First-principles data

crystal & case & functional & remark & Fermi-contact term A_iso for N-14, atom of highest spin density, q = +3 [MHz] \\
\hline
oxygen-vacancy–nitrogen complex near the interface of an amorphous SiO₂ film on amorphous InGaZnO₄ & in the amorphous InGaZnO₄, 2.2 Å away from interface 2 & HSE06 & one site in one model; the defect moves or rebonds away from this site; this method missed its lab check & 21.8 \\